Computed values

At the PBEsol on HSE06 bands level, n-type conduction in delafossite copper scandium oxide (R3̄m, no. 166) (remark: The mobility isn't shown to be converged with the carriers' mesh of wavevectors; The power factor isn't converged with the carriers' mesh of wavevectors) shows a drift mobility at 300 K of 79 cm²/(V s), a weighted mobility at 300 K of 190 cm²/(V s), a diffusion coefficient at 300 K of 2.0 cm²/s, a momentum relaxation time at 300 K of 32 fs, a conductivity mass at 300 K of 0.71 m_e and a density of states mass of all valleys at 300 K of 1.8 m_e.

At the PBEsol on HSE06 bands with spin–orbit coupling level, holes in zinc-blende ZnSe (F-43m) shows a drift mobility at 300 K of 81 cm²/(V s), a weighted mobility at 300 K of 80 cm²/(V s), a diffusion coefficient at 300 K of 2.1 cm²/s, a momentum relaxation time at 300 K of 31 fs, an acoustic branches share of resistance to nearest 5 percent of 5 and a conductivity mass at 300 K of 0.66 m_e.

According to PBEsol on HSE06 bands with spin–orbit coupling, n-type conduction in silver aluminium telluride (I4̄2d, no. 122) has a drift mobility at 300 K (a) of 1300 cm²/(V s) and a drift mobility at 300 K (c) of 1400 cm²/(V s).

According to PBEsol on HSE06 bands with spin–orbit coupling, mobile holes (h⁺) in A-type lanthana (remark: Along at least one direction, the mobility isn't converged; At their thermal speed the carriers would travel less than 0.5 nm between collisions, so transport in bands, which the calculation assumes, doesn't hold) has a drift mobility at 300 K (a) of 1.7 cm²/(V s) and a drift mobility at 300 K (c) of 6.4 cm²/(V s).

At the PBEsol on HSE06 bands with spin–orbit coupling level, mobile holes (h⁺) in Al₃GaSb₄ (P4̄3m, no. 215) shows a drift mobility at 300 K of 580 cm²/(V s), a weighted mobility at 300 K of 240 cm²/(V s), a diffusion coefficient at 300 K of 15 cm²/s, a momentum relaxation time at 300 K of 120 fs, an acoustic branches share of resistance to nearest 5 percent of 30 and a conductivity mass at 300 K of 0.36 m_e.

At the PBEsol on HSE06 bands with spin–orbit coupling level, mobile holes (h⁺) in Al₃As₄Ga (P4̄3m, no. 215) shows a drift mobility at 300 K of 230 cm²/(V s), a weighted mobility at 300 K of 180 cm²/(V s), a diffusion coefficient at 300 K of 5.9 cm²/s, a momentum relaxation time at 300 K of 71 fs, an acoustic branches share of resistance to nearest 5 percent of 25 and a conductivity mass at 300 K of 0.54 m_e.

At the PBEsol on HSE06 bands level, n-type conduction in 1T-hafnium disulphide (P3̄m1, no. 164) (remark: The power factor isn't converged with the carriers' mesh of wavevectors) shows a drift mobility at 300 K (a) of 42 cm²/(V s) and a drift mobility at 300 K (c) of 11 cm²/(V s).

According to PBEsol on HSE06 bands, electrons in diamond cubic Si (Fd-3m) (remark: The power factor isn't converged with the carriers' mesh of wavevectors) has a drift mobility at 300 K of 1700 cm²/(V s), a weighted mobility at 300 K of 1900 cm²/(V s), a diffusion coefficient at 300 K of 44 cm²/s, a momentum relaxation time at 300 K of 270 fs, an acoustic branches share of resistance to nearest 5 percent of 60 and a conductivity mass at 300 K of 0.28 m_e.

According to PBEsol on HSE06 bands with spin–orbit coupling, mobile holes (h⁺) in luzonite AlAs₄Ga₃ (P4̄3m, no. 215) has a drift mobility at 300 K of 340 cm²/(V s), a weighted mobility at 300 K of 190 cm²/(V s), a diffusion coefficient at 300 K of 8.8 cm²/s, a momentum relaxation time at 300 K of 87 fs, an acoustic branches share of resistance to nearest 5 percent of 20 and a conductivity mass at 300 K of 0.44 m_e.

According to PBEsol on HSE06 bands, n-type conduction in hawleyite (cadmium sulphide) has a drift mobility at 300 K of 470 cm²/(V s), a weighted mobility at 300 K of 33 cm²/(V s), a diffusion coefficient at 300 K of 12 cm²/s, a momentum relaxation time at 300 K of 48 fs, an acoustic branches share of resistance to nearest 5 percent of 0.00 and a conductivity mass at 300 K of 0.18 m_e.

According to PBEsol on HSE06 bands with spin–orbit coupling, holes in InAl3Sb4 (P-43m) has a drift mobility at 300 K of 420 cm²/(V s), a weighted mobility at 300 K of 210 cm²/(V s), a diffusion coefficient at 300 K of 11 cm²/s, a momentum relaxation time at 300 K of 96 fs, an acoustic branches share of resistance to nearest 5 percent of 25 and a conductivity mass at 300 K of 0.40 m_e.

At the PBEsol on HSE06 bands level, n-type conduction in thortveitite-type scandium disilicate shows a drift mobility at 300 K of 15 cm²/(V s), a weighted mobility at 300 K of 39 cm²/(V s), a diffusion coefficient at 300 K of 0.39 cm²/s, a momentum relaxation time at 300 K of 16 fs, an acoustic branches share of resistance to nearest 5 percent of 5 and a conductivity mass at 300 K of 1.9 m_e.

According to PBEsol on HSE06 bands with spin–orbit coupling, n-type conduction in orthorhombic germanium monoselenide (remark: Along at least one direction, the mobility isn't converged) has a drift mobility at 300 K (a) of 63 cm²/(V s), a drift mobility at 300 K (b) of 68 cm²/(V s) and a drift mobility at 300 K (c) of 50 cm²/(V s).

At the PBEsol on HSE06 bands level, n-type conduction in cadmium tin phosphide chalcopyrite shows a drift mobility at 300 K (a) of 5300 cm²/(V s) and a drift mobility at 300 K (c) of 6100 cm²/(V s).

According to PBEsol on HSE06 bands with spin–orbit coupling, holes in wurtzite ZnTe (P63mc) has a drift mobility at 300 K (a) of 210 cm²/(V s) and a drift mobility at 300 K (c) of 93 cm²/(V s).

According to PBEsol on HSE06 bands with spin–orbit coupling, holes in wurtzite InP (P63mc) has a drift mobility at 300 K (a) of 190 cm²/(V s) and a drift mobility at 300 K (c) of 120 cm²/(V s).